DFT results

When Sr3Ga4O9 (No. 2) is calculated with G0W0 from r2SCAN, before the exciton, the calculated Eg (G0W0, no excitonic correction) is 5.53 eV.

We ran G0W0 from r2SCAN, before the exciton on Sr2TeF2 (No. 164) and found that its calculated Eg (G0W0, no excitonic correction) is 3.56 eV.

We ran G0W0 from r2SCAN, before the exciton on ilmenite-type MgSnO3 (No. 148) and found that its calculated Eg (G0W0, no excitonic correction) is 5.33 eV.

When Cs2Mo3O10 (No. 15) is calculated with G0W0 from r2SCAN, before the exciton, the calculated Eg (G0W0, no excitonic correction) is 5.92 eV.